UFe2Ge2 (I4/mmm): calculated and measured properties

Lattice constant a: lab: 4.024 Å (ThCr2Si2 type) | calculated: PBEsol 3.986 Å
Band gap: lab: 0 eV (ThCr2Si2 type, a metal, no gap) | calculated: LDA 0.00 eV; PBEsol 0.00 eV; PBEsol+SOC 0.00 eV; optPBE-vdW 0.00 eV; r2SCAN 0.00 eV; rVV10 0.00 eV; BEEF-vdW 0.00 eV
Lattice constant c: lab: 9.964 Å (ThCr2Si2 type) | calculated: PBEsol 9.47 Å